DFT results

When monoclinic Cu8 Fe1 O22 Sr6 Y3 in P2/m is calculated with r2SCAN+U, the density is 5.78 g/cm³, the energy above competing phases is 33 meV/atom and the states at Fermi level is 0.03 per eV per atom.
When Mn2VGa in Fm-3m is calculated with PBEsol+DMFT at 600 K with a fixed double counting, the magnetic ions' share of the states at the poorer edge of the gap by DMFT, taken as 0 if there is no gap or a wide band sets it is 0.00 %.
When a (001) slab of HT-TbTiGe is calculated with r²SCAN, the work function is 2.4 eV.
When hexagonal Rb2 Te2 in P-62m is calculated with r2SCAN+rVV10, the shear modulus is 7 GPa and the Young's modulus is 17 GPa.